[r2SCAN] Mn substituted for Cu at the (211) twin boundary of θ-phase CuAl₂, solute on the roomiest Cu site, 0.74 nm² of boundary per solute atom (remark: not checked against measurements): E_seg vs. substitutional solute in bulk CuAl₂ (E_seg < 0: segregation favored) = -0.23 eV
[ωB97M-V//r2SCAN+rVV10] HfCl₄ on a 2×2 GaAs(100) surface terminated in As dimers, one H per dimer, 0.78 intact molecules per nm² (remark: not checked against measurements): adsorbate binding energy Eb (more negative = stronger binding) = -1.06 eV